DFT results

Co3Mo2Si4 in No. 44 by r²SCAN => heat of formation -0.3 eV per atom
AlHfNTi2(110) in No. 63, film 11.9 angstroms in thickness by SevenNet-l3i5 (machine-learned potential) => γ_surf 1.5 J/m²
AlGa3In3Sb7 in No. 8, neutral point defect In_i, 42-atom cell, μi = μi(pure element) by r²SCAN (remark: doubtful) => defect formation enthalpy ΔHf 1.8 eV
orthorhombic calcium zirconium trioxide in No. 62, point defect S_O (4-fold site), substituted fraction x = 1/24 by HSE => computed widest gap in the density of states around EF 4.794 eV, computed highest occupied to lowest unoccupied eigenvalue gap 4.794 eV
MgCo4Ga3 in R-3m, In substituting for Ga (8-fold site), 1 in 12 by r²SCAN => density of states within about 0.4 eV of the Fermi energy 0.387 states/eV per atom
Ti8C4N3O in R-3m, neutral Ti vacancy (next to 3 C and 3 N), 32-atom cell by OFR2 => density of states within about 0.4 eV of the Fermi energy 0.289 states/eV per atom
Pt8Zr in No. 12 by r²SCAN => volume per atom 16 Å3/atom
Ga3Pd, (100) film, t ≈ 8 Å, outermost Ga atoms replaced with Si by HSE (remark: doubtful) => density of states within about 0.2 eV of the Fermi energy 0.246 states/eV per atom
GdPt2In, (10-10) film, about 8 Å thick by HSE => computed band gap 0.0 eV
LuO3Y(11-20) in No. 161, film 11.4 angstroms in thickness by HSE => mean nearest-neighbour distance 2.171 Å, film thickness (nucleus to nucleus) 10.02 Å, smallest interatomic separation 2.117 Å
Cu3SiTi2(10-10) in No. 194, film 4.2 angstroms in thickness by HSEsol => computed band gap 0.0 eV
ordered FeCoPd2As1.5P0.5 in No. 42 by OFR2 (remark: doubtful: it includes the strain energy of another functional's geometry) => formation energy referenced to the P-4m2 phases of FeCoPd2P2 and FeCoPd2As2 -6.465 meV/atom